Calculated properties

We ran rev-vdW-DF2 on CH3CH adsorbed on the Ru(0001) surface and found that its q_ads (Bader) is -0.37 e, its work function change upon adsorption at one adsorbate per 1.02 nm² is -0.43 eV and its highest harmonic vibrational frequency of the adsorbate is 3008 cm⁻¹.
When BuPO3H2 adsorbed on 4H-SiC(0001), with one OH on each top Si atom (undissociated, 0.56 molecules/nm²) is calculated with r2SCAN+rVV10 (remark: an idealized termination), the adsorbate net charge from Bader analysis is 0.03 e and the vacuum level shift ΔE_vac due to adsorption is -0.18 eV.
When surface-bound HfI on (210)-oriented HfSi (silicon termination, axial lengths b < c < a) is calculated with rev-vdW-DF2, the q_ads (Bader) is 0.30 e, the work function change upon adsorption at one adsorbate per 1.07 nm² is -0.28 eV and the highest harmonic vibrational frequency of the adsorbate is 169 cm⁻¹.
We ran rev-vdW-DF2 on atomic B on the mixed Al/Ni-terminated NiAl(110) surface and found that its q_ads (Bader) is -1.20 e, its work function change upon adsorption at one adsorbate per 0.94 nm² is 0.02 eV and its highest harmonic vibrational frequency of the adsorbate is 696 cm⁻¹.
We ran r2SCAN+rVV10 on CHF3 adsorbate on a bare m-HfO2(-111) slab (undissociated, 0.76 molecules/nm²) and found that its adsorbate net charge from Bader analysis is -0.03 e and its vacuum level shift ΔE_vac due to adsorption is -0.10 eV.
When CF3COOH on unpassivated CoSi2(111), Si-Co-Si trilayer-terminated (undissociated, 0.91 molecules/nm²) is calculated with r2SCAN+rVV10 (remark: distant slab atoms move, so it may depend on the cell's size; at best metastable, as a reacted form is lower in r2SCAN+rVV10), the adsorbate net charge from Bader analysis is -1.60 e and the ΔWF on adsorption is -0.28 eV.
We ran r2SCAN+rVV10 on Cr(CO)6 adsorbed on Si(100)-(2×1) with one OH and one H per dimer, all OH on the same side of the row (undissociated, 0.85 molecules/nm²) (remark: the clean slab may have lower forms; some Bader basins are ill defined) and found that its adsorbate net charge from Bader analysis is -0.04 e.
We ran rev-vdW-DF2 on cyclo[CCCHCHCH] adsorbed on Al/Co-terminated CoAl(110) and found that its q_ads (Bader) is -1.59 e, its work function change upon adsorption at one adsorbate per 0.91 nm² is -0.25 eV and its highest harmonic vibrational frequency of the adsorbate is 3132 cm⁻¹.
We ran rev-vdW-DF2 on MoH(NH3)Cp2 adsorbed on Mo/N-terminated β-Mo2N(001) and found that its q_ads (Bader) is -1.60 e, its work function change upon adsorption at one adsorbate per 1.62 nm² is -1.09 eV and its highest harmonic vibrational frequency of the adsorbate is 3450 cm⁻¹.
We ran rev-vdW-DF2 on Ni(CH3N(CH2)CH2CH(CH3)O)(dmap) adsorbed on Ni-terminated δ-Ni2Si(100) (axes b < a < c) (dmap: 1-dimethylamino-2-propoxide) and found that its q_ads (Bader) is -1.35 e, its work function change upon adsorption at one adsorbate per 1.57 nm² is -1.61 eV and its highest harmonic vibrational frequency of the adsorbate is 3059 cm⁻¹.
When SiHBr/TaSi2(10-12) (Si-terminated) is calculated with rev-vdW-DF2 (remark: the surface itself rearranges), the q_ads (Bader) is -0.41 e, the work function change upon adsorption at one adsorbate per 1.53 nm² is 0.03 eV and the highest harmonic vibrational frequency of the adsorbate is 1460 cm⁻¹.
When adsorbed Rh(CH2CHCH2)2(CH2CHCH) on Al/Rh-terminated RhAl(110) is calculated with rev-vdW-DF2, the q_ads (Bader) is -1.43 e, the work function change upon adsorption at one adsorbate per 1.77 nm² is -0.65 eV and the highest harmonic vibrational frequency of the adsorbate is 3072 cm⁻¹.
We ran rev-vdW-DF2 on SiI on the Si/Ti-terminated C54 TiSi2(131) surface (a < b < c setting) (remark: the surface itself rearranges; some starts fell apart, so it may be short-lived) and found that its q_ads (Bader) is -0.45 e, its work function change upon adsorption at one adsorbate per 1.11 nm² is 0.17 eV and its highest harmonic vibrational frequency of the adsorbate is 312 cm⁻¹.
We ran rev-vdW-DF2 on adsorbed SiH3SiH on Co/Si-terminated CoSi(100) and found that its q_ads (Bader) is 0.15 e, its work function change upon adsorption at one adsorbate per 1.17 nm² is 0.13 eV and its highest harmonic vibrational frequency of the adsorbate is 2088 cm⁻¹.
When GaEt3 adsorbed on bare bixbyite Y2O3(111) (coverage 0.52 per nm², intact) is calculated with r2SCAN+rVV10, the adsorbate net charge from Bader analysis is -0.16 e and the vacuum level shift ΔE_vac due to adsorption is 0.05 eV.
When benzotriazole adsorbed on TiN(111), with a full layer of NH in the places of the next N (coverage 1.08 per nm², intact) is calculated with r2SCAN+rVV10 (remark: an idealized termination), the adsorbate net charge from Bader analysis is -0.04 e and the ΔWF on adsorption is 0.74 eV.
We ran rev-vdW-DF2 on N2H4 adsorbed on Mo(110) already carrying 2.7 CH2CHCH2 adsorbates per square nanometre (A = 1.12 nm²) and found that its q_ads (Bader) is 0.00 e, its adsorption-induced work function shift Δφ is -0.66 eV and its highest harmonic vibrational frequency of the adsorbate is 3362 cm⁻¹.
We ran r2SCAN+rVV10 on NH2 on clean AlN(10-10) (undissociated, 1.08 molecules/nm²) and found that its adsorbate net charge from Bader analysis is -0.83 e, its vacuum level shift ΔE_vac due to adsorption is -0.53 eV and its adsorbate magnetic moment, Hirshfeld spin analysis, magnitude is 0.01 μB.
When N2H4 adsorbed on the fluorinated α-Al2O3(0001) surface with a bridging F density of 15.3 nm⁻² (undissociated, 0.73 molecules/nm²) is calculated with r2SCAN+rVV10, the adsorbate net charge from Bader analysis is 0.03 e and the vacuum level shift ΔE_vac due to adsorption is -0.40 eV.
We ran r2SCAN+rVV10 on SiCl4 on the hydroxylated (001) facet of anatase-phase TiO2 carrying 4.7 terminal OH groups per nm² (undissociated, 0.78 molecules/nm²) (remark: the real surface's reconstruction is left out) and found that its adsorbate net charge from Bader analysis is 0.14 e and its vacuum level shift ΔE_vac due to adsorption is 0.18 eV.
When CHF3(ads) on clean Ir(111) (undissociated, 0.98 molecules/nm²) is calculated with r2SCAN+rVV10, the adsorbate net charge from Bader analysis is -0.04 e and the ΔWF on adsorption is 0.12 eV.
When CHF3 adsorbed on bare W(110) (coverage 0.88 per nm², intact) is calculated with r2SCAN+rVV10, the adsorbate net charge from Bader analysis is -0.06 e and the ΔWF on adsorption is -0.13 eV.
When acetic acid adsorbed on Ge(100)-(2×1), with one OH and one H on each dimer, and every OH on the same side of the row (undissociated, 0.78 molecules/nm²) is calculated with r2SCAN+rVV10, the adsorbate net charge from Bader analysis is -0.04 e and the vacuum level shift ΔE_vac due to adsorption is -0.24 eV.
When SiH2F surface species on an MoSi2(112) slab (tetragonal, Si-terminated) is calculated with rev-vdW-DF2, the q_ads (Bader) is -0.01 e, the work function change upon adsorption at one adsorbate per 1.24 nm² is 0.28 eV and the highest harmonic vibrational frequency of the adsorbate is 2139 cm⁻¹.
When AlCl3 adsorbed at the bare (010) face of α-MoO3 (undissociated, 0.77 molecules/nm²) is calculated with r2SCAN+rVV10, the adsorbate net charge from Bader analysis is 0.10 e and the vacuum level shift ΔE_vac due to adsorption is 0.78 eV.
When 1,5-cyclooctadiene adsorbed on α-cristobalite SiO2(101) with 4.9 single silanols per nm² (coverage 0.61 per nm², intact) is calculated with r2SCAN+rVV10, the adsorbate net charge from Bader analysis is 0.08 e and the vacuum level shift ΔE_vac due to adsorption is -0.44 eV.
We ran r2SCAN+rVV10 on Et2O adsorbed on bare Cu(111) (undissociated, 1.14 molecules/nm²) and found that its adsorbate net charge from Bader analysis is -0.03 e and its ΔWF on adsorption is -1.24 eV.
We ran rev-vdW-DF2 on TaH on N-terminated ε-TaN(10-11) and found that its q_ads (Bader) is 0.61 e, its work function change upon adsorption at one adsorbate per 1.12 nm² is -0.40 eV and its highest harmonic vibrational frequency of the adsorbate is 1441 cm⁻¹.
We ran r2SCAN+rVV10 on H2O2 on fluorinated wurtzite ZnO(10-10), surface F density 11.9 × 10¹⁴ cm⁻² (undissociated, 0.75 molecules/nm²) (remark: the surface is metastable, as it has a lower form) and found that its adsorbate net charge from Bader analysis is 0.01 e and its vacuum level shift ΔE_vac due to adsorption is -0.13 eV.
When SiI2N(CH3)2/NbSi2(10-12) (Si-terminated) is calculated with rev-vdW-DF2 (remark: some starts fell apart, so it may be short-lived), the q_ads (Bader) is -0.57 e, the work function change upon adsorption at one adsorbate per 1.53 nm² is -0.49 eV and the highest harmonic vibrational frequency of the adsorbate is 3042 cm⁻¹.
When CH2CNC/RuAl(100) (Al-terminated) is calculated with rev-vdW-DF2, the q_ads (Bader) is -1.10 e, the work function change upon adsorption at one adsorbate per 1.07 nm² is 0.20 eV and the highest harmonic vibrational frequency of the adsorbate is 3115 cm⁻¹.
When SiI3 adsorbed on Si-terminated ZrSi2(021) (axes c < a < b) is calculated with rev-vdW-DF2 (remark: some starts fell apart, so it may be short-lived), the q_ads (Bader) is -0.42 e, the work function change upon adsorption at one adsorbate per 0.92 nm² is -0.47 eV and the highest harmonic vibrational frequency of the adsorbate is 385 cm⁻¹.